DFT results

With r²SCAN+rVV10, we obtain for the band of the bend of SiH bonded to three Si (10 modes per cell) at the reacting site before the step Si-H* + Hf(NEtMe)4 → Si-Hf(NEtMe)3* + HNEtMe on Si(111) with 100% of its topmost atoms present as Si–H (one H each) (slab model with a cell area of 1.2 nm²) (remark: not checked against measurements; this method's intensities are noisy on Si and Ge, and weak ones by twofold or more) an infrared intensity (per cell, field normal to the surface) of 1.3 km/mol. With r²SCAN+rVV10, we obtain for the band of the rock of CH3 bonded to Si (the highest in wavenumber of 3 such; 3 modes per cell) at the reacting site after the step O-H* + SiMe3Cl → O-SiMe3* + HCl on SiO2 (amorphous, surface OH: 4.1 nm⁻²) (slab model with a cell area of 1.5 nm²) (remark: not checked against measurements; one small patch, and a learned potential made the glass; the product may have lower forms) an infrared intensity (per cell, field normal to the surface) of 63 km/mol.